{"formula": "trigonal VMoC", "sg": "#156", "case": "(10-10) facet, terminated by Mo over C and, on the other side, terminated by V over C", "xc": "r²SCAN", "surface energy averaged over both terminations [J m-2]": 3.41, "average isotropic surface stress (positive = tensile) [N/m]": 2.5}
{"formula": "paralaurionite (Pb(OH)Cl)", "case": "F(O) defect", "xc": "r2SCAN+rVV10 with HSE06 band edges", "remark": "further charges may be stable", "ε(+1/-1) − Ev [eV]": 2.85, "Ec − ε(+1/-1) [eV]": 0.93}